DFT results

Compound & Space group & Functional & Bulk modulus [GPa] \\
\hline
Ba$_2$In$_2$Sn$_2$P & C2/m & DFT-r2SCAN & 31 \\
Lu$_2$Si$_2$O$_7$ & P2$_1$/c & DFT-r2SCAN & 153 \\
Nb$_6$VNi & I4/mmm & DFT-r2SCAN & 173 \\
Nb$_4$GaAlC$_2$ & P$\bar{6}$m2 & DFT-r2SCAN & 187 \\